Calculated properties

When a niobium antisite on the aluminum site in tetragonal Al3Nb (niobium trialuminide) (I4/mmm) (D0_22 phase, 2-fold Wyckoff position with site symmetry 4/mmm) is calculated with RPBE + dilute-defect thermodynamics with r²SCAN vibrations (remark: not checked against measurements), the log10 of the equilibrium defect site fraction (per lattice site) at 400 °C, on-stoichiometry is -11.7, the base-10 logarithm of the equilibrium number of defects per lattice site at 400 °C in off-stoichiometric material with 0.2 at.% excess aluminum is -23.6 and the base-10 logarithm of the equilibrium number of defects per lattice site at 400 °C in off-stoichiometric material with 0.2 at.% excess niobium is -2.7.
We ran RPBE + dilute-defect thermodynamics with r²SCAN vibrations on interstitial Al in Cu2Al3 (P-3m1) (in an open site, not as a dumbbell, lowest such form found) (remark: not checked against measurements) and found that its log10 of the equilibrium defect site fraction (per lattice site) at 400 °C, on-stoichiometry is -6.7, its base-10 logarithm of the equilibrium number of defects per lattice site at 400 °C in off-stoichiometric material with 0.2 at.% excess aluminum is -6.7 and its base-10 logarithm of the equilibrium number of defects per lattice site at 400 °C in off-stoichiometric material with 0.2 at.% excess copper is -6.7.